a-InZnO (In:Zn = 5:1), Zn atom (bonded to 4 O; to 5 O without the defect; 2.25 Å from the defect) at interstitial H (charge -1; as a hydroxyl; nearest metals Zn at 2.2 Å, In at 2.4 Å, In at 2.5 Å, In at 2.7 Å and In at 3.1 Å) by HSE06 on r²SCAN geometries (remark: such values missed their lab check; a learned potential made the glass; the structure isn't a minimum in HSE06; it may ionize in a larger cell; metals trap two of the electrons, and in HSE06 such forms are almost never as stable as charge +1; includes a lasting rearrangement of the glass) => quadrupole coupling C_Q of ⁶⁷Zn 28.2 MHz
a-GaZnO (Ga:Zn = 1:5), Zn atom (bonded to 4 O; 3.61 Å from the defect) at an O vacancy (charge 0; the missing O was bonded to 4 Zn; nearest metals Zn at 1.5 Å, Zn at 1.8 Å, Zn at 1.9 Å, Zn at 2.5 Å and Zn at 3.3 Å) by r2SCAN meta-GGA (remark: such values missed their lab check; a learned potential made the glass) => quadrupole coupling C_Q of ⁶⁷Zn -10.6 MHz, field-gradient asymmetry η 0.84
a-GaZnO (Ga:Zn = 1:2), Zn atom (bonded to 4 O; 2.72 Å from the defect) at interstitial H (charge -1; as H on metal; nearest metals Zn at 1.6 Å, Zn at 1.7 Å, Zn at 2.0 Å, Zn at 2.7 Å and Zn at 3.4 Å) by HSE06 on r²SCAN geometries (remark: such values missed their lab check; a learned potential made the glass; usually not the lowest form at this charge) => quadrupole coupling C_Q of ⁶⁷Zn -34.7 MHz
a-InZnO (In:Zn = 1:5), Zn atom (bonded to 4 O; 1.92 Å from the defect) at an O vacancy (charge +2; the missing O was bonded to 4 Zn; nearest metals Zn at 1.9 Å, Zn at 2.2 Å, Zn at 2.5 Å, Zn at 2.5 Å and Zn at 3.3 Å) by HSE06 on r²SCAN geometries (remark: such values missed their lab check; a learned potential made the glass) => quadrupole coupling C_Q of ⁶⁷Zn -18.1 MHz
amorphous In-Ga-Zn-O (In:Ga:Zn = 4:1:1), Zn atom (neighbours O at 1.92, 1.97, 2.02 and 2.03 Å; nearest metal In at 2.91 Å; 1.92 Å from the defect) at an O vacancy (charge +2; the missing O was bonded to 2 In and 1 Zn; nearest metals Zn at 1.9 Å, In at 1.9 Å, In at 2.3 Å, In at 3.1 Å and In at 3.2 Å) by r2SCAN meta-GGA (remark: such values missed their lab check; a learned potential made the glass) => quadrupole coupling C_Q of ⁶⁷Zn -20.9 MHz, field-gradient asymmetry η 0.43
amorphous In-Ga-Zn-O (In:Ga:Zn = 2:1:3), Zn atom (with a share of the trapped electrons; neighbours O at 1.97, 2.00 and 2.01 Å; nearest metal In at 2.65 Å; 2.88 Å from the defect) at an O vacancy holding one H (charge -1; as H on metal; the missing O was bonded to 1 Ga and 3 Zn; nearest metals Ga at 1.8 Å, Zn at 1.9 Å, Zn at 2.5 Å, Zn at 2.9 Å and Zn at 3.3 Å) by HSE06 on r²SCAN geometries (remark: such values missed their lab check; a learned potential made the glass; it may ionize in a larger cell; metals trap two of the electrons, and in HSE06 such forms are almost never as stable as charge +1) => quadrupole coupling C_Q of ⁶⁷Zn 32.1 MHz, field-gradient asymmetry η 0.18
InGaZnO<sub>4</sub> (amorphous, quench rate = 3 K/ps), Zn atom (bonded to 5 O at 2.00 to 2.24 Å), defect-free, quenched sample 6 by r²SCAN with semicore states (remark: such values missed their lab check; a learned potential made the glass) => quadrupole coupling C_Q of ⁶⁷Zn -11.7 MHz
a-InZnO (In:Zn = 1:2), Zn atom (bonded to 5 O; to 4 O without the defect; 2.99 Å from the defect) at an O vacancy with one H 4.2 Å away (charge -1; as H on metal; the missing O was bonded to 2 In and 2 Zn; the metals nearest to the vacant site are In at 1.6 Å, Zn at 2.0 Å, Zn at 2.5 Å, In at 3.1 Å and Zn at 3.3 Å) by HSE06 on r²SCAN geometries (remark: such values missed their lab check; a learned potential made the glass; it may ionize in a larger cell; metals trap two of the electrons, and in HSE06 such forms are almost never as stable as charge +1) => quadrupole coupling C_Q of ⁶⁷Zn 23.8 MHz
amorphous In-Ga-Zn-O (In:Ga:Zn = 1:2:1), Zn atom (bonded to 4 O; 3.52 Å from the defect) at an O vacancy (charge 0; the missing O was bonded to 2 Ga and 2 Zn; nearest metals Ga at 1.3 Å, Zn at 1.8 Å, Zn at 2.0 Å, Ga at 2.4 Å and Ga at 3.2 Å) by LAK on r²SCAN geometries (remark: such values missed their lab check; a learned potential made the glass; includes a lasting rearrangement of the glass) => quadrupole coupling C_Q of ⁶⁷Zn 12.4 MHz
a-GaZnO (Ga:Zn = 1:1), Zn atom (bonded to 4 O; 2.64 Å from the defect) at interstitial H (charge +1; as a hydroxyl; nearest metals Zn at 2.3 Å, Ga at 2.6 Å, Ga at 2.6 Å, Zn at 2.6 Å and Zn at 2.7 Å) by r2SCAN meta-GGA (remark: such values missed their lab check; a learned potential made the glass) => quadrupole coupling C_Q of ⁶⁷Zn 25.5 MHz, field-gradient asymmetry η 0.54
a-GaZnO (Ga:Zn = 2:1), Zn atom (bonded to 4 O at 1.91 to 2.06 Å), defect-free, quenched sample 8 by r²SCAN with semicore states (remark: such values missed their lab check; a learned potential made the glass) => quadrupole coupling C_Q of ⁶⁷Zn 37.2 MHz
amorphous In-Ga-Zn-O (In:Ga:Zn = 3:2:1), Zn atom (bonded to 4 O at 1.93 to 2.16 Å), defect-free, quenched sample 6 by LAK on r²SCAN geometries (remark: such values missed their lab check; a learned potential made the glass) => quadrupole coupling C_Q of ⁶⁷Zn 30.2 MHz
amorphous In-Ga-Zn-O (In:Ga:Zn = 2:3:1), Zn atom (bonded to 4 O at 1.85 to 2.11 Å), defect-free, quenched sample 6 by r²SCAN with semicore states (remark: such values missed their lab check; a learned potential made the glass) => quadrupole coupling C_Q of ⁶⁷Zn 32.5 MHz
amorphous In-Ga-Zn-O (In:Ga:Zn = 5:1:6), Zn atom (bonded to 5 O; 3.93 Å from the defect) at interstitial H (charge -1; as a hydroxyl; nearest metals Zn at 2.6 Å, In at 2.7 Å, Ga at 2.8 Å, Zn at 2.8 Å and In at 2.8 Å) by r2SCAN meta-GGA (remark: such values missed their lab check; a learned potential made the glass; it may ionize in a larger cell; metals trap two of the electrons, and in HSE06 such forms are almost never as stable as charge +1) => quadrupole coupling C_Q of ⁶⁷Zn -10.7 MHz, field-gradient asymmetry η 0.57
a-InZnO (In:Zn = 2:1), Zn atom (bonded to 4 O; 2.28 Å from the defect) at an O vacancy with one H 2.7 Å away (charge -1; as H on metal; the missing O was bonded to 3 In and 1 Zn; the metals nearest to the vacant site are In at 1.5 Å, In at 2.1 Å, Zn at 2.2 Å, In at 2.4 Å and In at 3.7 Å) by HSE06 on r²SCAN geometries (remark: such values missed their lab check; a learned potential made the glass; it may ionize in a larger cell; metals trap two of the electrons, and in HSE06 such forms are almost never as stable as charge +1; the sign means little, as η is near 1) => quadrupole coupling C_Q of ⁶⁷Zn -13.9 MHz
amorphous In-Ga-Zn-O (In:Ga:Zn = 1:3:2), Zn atom (bonded to 4 O; 2.81 Å from the defect) at an O vacancy with one H 2.6 Å away (charge -1; as H on metal; the missing O was bonded to 1 Ga and 3 Zn; the metals nearest to the vacant site are Ga at 1.5 Å, Zn at 1.7 Å, Zn at 1.8 Å, Zn at 3.0 Å and Ga at 3.3 Å) by r2SCAN meta-GGA (remark: such values missed their lab check; a learned potential made the glass; metals trap two of the electrons, and in HSE06 such forms are almost never as stable as charge +1) => quadrupole coupling C_Q of ⁶⁷Zn 39.5 MHz, field-gradient asymmetry η 0.70
amorphous In-Ga-Zn-O (In:Ga:Zn = 1:1:2), Zn atom (bonded to 4 O; 3.29 Å from the defect) at interstitial H (charge -1; as a hydroxyl; nearest metals Zn at 2.4 Å, Zn at 2.5 Å, Zn at 2.6 Å, Zn at 2.7 Å and In at 2.8 Å) by r2SCAN meta-GGA (remark: such values missed their lab check; a learned potential made the glass; it may ionize in a larger cell; metals trap two of the electrons, and in HSE06 such forms are almost never as stable as charge +1) => quadrupole coupling C_Q of ⁶⁷Zn -20.4 MHz, field-gradient asymmetry η 0.61
amorphous In-Ga-Zn-O (In:Ga:Zn = 2:1:2), Zn atom (bonded to 5 O; 3.24 Å from the defect) at an O vacancy (charge 0; the missing O was bonded to 2 In, 1 Ga and 1 Zn; nearest metals Zn at 1.5 Å, Ga at 1.6 Å, In at 2.7 Å, In at 2.7 Å and Zn at 3.2 Å) by r2SCAN meta-GGA (remark: such values missed their lab check; a learned potential made the glass) => quadrupole coupling C_Q of ⁶⁷Zn -5.5 MHz, field-gradient asymmetry η 0.81
a-InZnO (In:Zn = 1:3), Zn atom (bonded to 4 O; 3.69 Å from the defect) at an O vacancy (charge 0; the missing O was bonded to 2 In and 1 Zn; nearest metals Zn at 1.2 Å, In at 1.9 Å, In at 2.1 Å, Zn at 3.2 Å and Zn at 3.4 Å) by r2SCAN meta-GGA (remark: such values missed their lab check; a learned potential made the glass; the sign means little, as η is near 1) => quadrupole coupling C_Q of ⁶⁷Zn -23.5 MHz, field-gradient asymmetry η 0.95
amorphous In-Ga-Zn-O (In:Ga:Zn = 1:3:6), Zn atom (bonded to 4 O; 2.41 Å from the defect) at interstitial H (charge +1; as a hydroxyl; nearest metals Zn at 2.2 Å, Zn at 2.4 Å, Ga at 2.4 Å, In at 2.7 Å and Zn at 2.8 Å) by LAK on r²SCAN geometries (remark: such values missed their lab check; a learned potential made the glass) => quadrupole coupling C_Q of ⁶⁷Zn -15.9 MHz
amorphous In-Ga-Zn oxide (In:Ga:Zn = 5:1:3), Zn atom (bonded to 4 O at 1.94 to 2.21 Å), defect-free, quenched sample 6 by r²SCAN with semicore states (remark: such values missed their lab check; a learned potential made the glass; the sign means little, as η is near 1) => quadrupole coupling C_Q of ⁶⁷Zn -28.0 MHz
a-InZnO (In:Zn = 1:1), Zn atom (neighbours O at 1.92, 1.94 and 2.03 Å; H at 1.77 Å; nearest metal Zn at 2.73 Å; 1.77 Å from the defect) at an O vacancy holding one H (charge +1; as H on metal; the missing O was bonded to 1 In and 3 Zn; nearest metals Zn at 2.0 Å, In at 2.2 Å, Zn at 2.3 Å, In at 3.0 Å and Zn at 3.1 Å) by r2SCAN meta-GGA (remark: such values missed their lab check; a learned potential made the glass; includes a lasting rearrangement of the glass) => quadrupole coupling C_Q of ⁶⁷Zn -13.4 MHz, field-gradient asymmetry η 0.48
amorphous In-Ga-Zn oxide (In:Ga:Zn = 3:1:2), Zn atom (bonded to 4 O; 4.00 Å from the defect) at an O vacancy holding one H (charge -1; as H on metal; the missing O was bonded to 1 In, 1 Ga and 2 Zn; nearest metals Ga at 2.0 Å, Zn at 2.1 Å, Zn at 2.1 Å, In at 2.5 Å and Ga at 3.3 Å) by HSE06 on r²SCAN geometries (remark: such values missed their lab check; a learned potential made the glass; it may ionize in a larger cell; metals trap two of the electrons, and in HSE06 such forms are almost never as stable as charge +1) => quadrupole coupling C_Q of ⁶⁷Zn 22.3 MHz